{"formula": "a-SiO2 slab with 4.1 surface OH per nm²", "case": "reaction O-[C3H9Si]* + Mn(iPr-amd)2 → O-Mn(iPr-amd)* + [C3H9Si]iPr-amd (Mn(iPr-amd)2 = bis(N,N'-diisopropylacetamidinato)manganese) at a full inhibitor layer of (dimethylamino)trimethylsilane (bound by SiMe3(NMe2) + H* → SiC3H9* + C2H7N; 2.8 per nm²), less one molecule per cell,, 1.45 nm² cell", "xc": "optB88-vdW//r2SCAN+rVV10", "remark": "not checked against measurements; one patch of a glass that a learned potential made; the slab has a lower form", "reaction energy (from the separated reactants to the adsorbed products) [eV]": 0.03, "reaction energy (from the separated reactants to the separated products) [eV]": 0.61}
{"formula": "a-HfO2 slab with 6.7 surface OH per nm²", "case": "reaction Hf(NMe2)4 → HfC8H24N4(H)* (in which the surface's O-H bond parts, with what it took from the surface in brackets; Hf(NMe2)4 = tetrakis(dimethylamido)hafnium) at a full inhibitor layer of isopropanol (bound by iPrOH + OH* → C3H7O* + H2O; 5.0 per nm²), 1.19 nm² cell", "xc": "ωB97M-V//r2SCAN+rVV10", "remark": "not checked against measurements; a product has no bond to the surface, and might desorb; one patch of a glass that a learned potential made", "reaction energy (from the separated reactants to the adsorbed products) [eV]": 0.57}